Formula	Symmetry	Theory	Formation energy from the elements [eV per atom]
rhombohedral ScCsC₂S₆	R-3, No. 148	r2SCAN meta-GGA	-0.60
orthorhombic PtAsS	Pmn2₁, No. 31	GGA-PBEsol	-0.42
monoclinic Zn₂Mg₂OTe₃	Cm, No. 8	r2SCAN meta-GGA	-0.98
tetragonal barium gold aluminum germanide BaAuAl₂Ge	I4mm, No. 107	GGA-PBEsol	-0.60
cubic MgZrIrIn intermetallic	F-43m, No. 216	BLYP	-0.46
hexagonal Mg₃IrNi₂In₃ intermetallic	P-62m, No. 189	r²SCAN+rVV10	-0.18
rhombohedral HgSiF₆	R-3, No. 148	HSE06 hybrid DFT	-2.65
orthorhombic lanthanum indium selenide LaInSe₂	Pmn2₁, No. 31	HSE06 hybrid DFT	-1.52